## monoclinic PbTeO4 (C2/c, No. 15)
r2SCAN+rVV10 results
G: 70 GPa
modulus of elasticity: 172 GPa

## monoclinic KBiS2 (potassium bismuth sulfide) (C2/c, No. 15)
GGA-PBEsol results
bulk modulus B: 19 GPa

## BaAu2SnS4 (I222)
r²SCAN results
net spin moment: 0.0 μ_B/atom

## rhombohedral Ga5Rh3GeO14(21-34) (R3, No. 146)
r²SCAN results
remark: may be polar
E_surf: 1.4 J m-2

## Mg2Ga2Al4O11 (C2/m)
r²SCAN results
net spin moment: 0.0 μ_B/atom

## rhombohedral TlAgF2 (thallium silver fluoride) (R-3m, No. 166)
r²SCAN results
net spin moment: 0.0 μ_B/atom

## cubic LiYCo12Ni8AlB6 (F-43m, No. 216)
r²SCAN results
net spin moment: 0.6 μ_B/atom

## Mg2Zr3N5 (C2/m)
OFR2 results
theoretical Eg: 0.0 eV